crystal	symmetry	theory	result
tetragonal Pd9PtSn2	P4/mmm, no. 123	r2SCAN meta-GGA	average Bader charge of Pd -0.17 e; average Bader charge of Pt -0.26 e; average Bader charge of Sn 0.90 e
monoclinic Zr2Ti3Co4	P2_1/c, no. 14	r2SCAN meta-GGA	average Bader charge of Zr 1.42 e; average Bader charge of Ti 1.14 e; average Bader charge of Co -1.57 e
monoclinic Fe2O(CO3)2	C2/c, no. 15	r2SCAN+U+rVV10	average Bader charge of Fe 1.92 e; average Bader charge of C 2.39 e; average Bader charge of O -1.23 e
orthorhombic BaPdP2O7	Pnma, no. 62	r2SCAN meta-GGA	average Bader charge of Ba 1.74 e; average Bader charge of Pd 0.95 e; average Bader charge of P 3.86 e; average Bader charge of O -1.49 e
tetragonal La2Rh5Sb2	P4/mmm, no. 123	r2SCAN meta-GGA	average Bader charge of La 1.55 e; average Bader charge of Rh -0.64 e; average Bader charge of Sb 0.04 e
triclinic Pu2BrCl8	P-1, no. 2	r2SCAN+rVV10	average Bader charge of Pu 2.22 e; average Bader charge of Br -0.19 e; average Bader charge of Cl -0.53 e
Li2CrF6	P21/c	r2SCAN+U	average Bader charge of Li 0.92 e; average Bader charge of Cr 2.34 e; average Bader charge of F -0.70 e
RhPt5	P4/mmm	r2SCAN meta-GGA	average Bader charge of Rh 0.25 e; average Bader charge of Pt -0.05 e
monoclinic Eu2Ta2O7Cl2	C2/m, no. 12	r2SCAN meta-GGA	average Bader charge of Eu 2.11 e; average Bader charge of Ta 3.03 e; average Bader charge of O -1.26 e; average Bader charge of Cl -0.73 e
monoclinic CsCuHgS2	P2/c, no. 13	r2SCAN+rVV10	average Bader charge of Cs 0.82 e; average Bader charge of Cu 0.38 e; average Bader charge of Hg 0.48 e; average Bader charge of S -0.84 e
tetragonal Ag8Te	I4/mmm, no. 139	r2SCAN meta-GGA	average Bader charge of Ag 0.03 e; average Bader charge of Te -0.28 e
monoclinic Hg4CdAs2I4	P2_1, no. 4	r2SCAN+rVV10	average Bader charge of Hg 0.28 e; average Bader charge of Cd 0.81 e; average Bader charge of As -0.02 e; average Bader charge of I -0.48 e
orthorhombic NaAgZnF4	Imma, no. 74	r2SCAN meta-GGA	average Bader charge of Na 0.90 e; average Bader charge of Ag 0.75 e; average Bader charge of Zn 1.50 e; average Bader charge of F -0.79 e
ErMn6Ge6	P6/mmm	r2SCAN meta-GGA	average Bader charge of Er 1.54 e; average Bader charge of Mn 0.26 e; average Bader charge of Ge -0.52 e
tetragonal Ca2NiRuSi2	P-4m2, no. 115	r2SCAN meta-GGA	average Bader charge of Ca 1.31 e; average Bader charge of Ni -0.44 e; average Bader charge of Ru -1.18 e; average Bader charge of Si -0.50 e
monoclinic Y2Au2Ga3	C2/m, no. 12	r2SCAN meta-GGA	average Bader charge of Y 1.70 e; average Bader charge of Au -1.43 e; average Bader charge of Ga -0.18 e